Q: What does r²SCAN+rVV10 give for an O atom (in a molecule with no bond to the surface; bonded to H and O; donating an H bond to O; one of 2 alike) of intact adsorbed H2O2 on amorphous SiO2 surface at a coverage of 4.1 OH per nm² (surface coverage 0.69 nm⁻²) (remark: one small patch, and a learned potential made the glass; the surface is metastable, as it has a lower form)?
A: The bond length O-H is 0.97 Å, the bond length O-O is 1.45 Å, the hydrogen-bond length from H to its acceptor (donated to O) is 2.28 Å and the height above the adsorbate-free surface's top heavy atom is -0.7 Å.

Q: What does r²SCAN+rVV10 give for an O atom (in OH; bonded to H, and to Hf of the surface; accepting an H bond from O) of reacted H2O (split into OH (on Hf) and H (on O)) on pristine monoclinic HfO2(-111) (surface coverage 0.76 nm⁻²) (remark: other products may be lower)?
A: The bond length O-H is 0.96 Å, the bond length O-Hf (to the surface) is 2.03 Å, the hydrogen-bond length from H to its acceptor (accepted from O) is 1.80 Å and the height above the adsorbate-free surface's top heavy atom is 0.7 Å.

Task: estimate the r²SCAN+rVV10 result for a surface O atom (bonded to H and 2 Al, and to Br of the adsorbate; donating 2 H bonds to O; 0.1 Å above the adsorbate-free surface's top heavy atom) beside intact adsorbed BrF3 on hydroxylated α-Al2O3(0001), with 15.3 bridging OH per nm² (coverage 0.73 per nm²).
Answer: bond length O-H 0.99 Å, shortest bond length O-Al 1.89 Å, longest bond length O-Al 2.11 Å, bond length O-Br (to the adsorbate) 2.20 Å and shortest hydrogen-bond length from H to its acceptor (donated to O) 2.01 Å